Calculated properties

We ran PBE+D3 on ordered Ge1.5Si1.5N4 [Pm] (biaxial ε∥ = -1%, (010) plane) and found that its hole mass (harmonic mean over directions) is 1.120 m_e.

When ZnMg2O3 [P-3m1] (biaxial ε∥ = -1.6%, (0001) plane) is calculated with GW (G0W0 from PBE), the calculated smallest direct gap is 5.297 eV.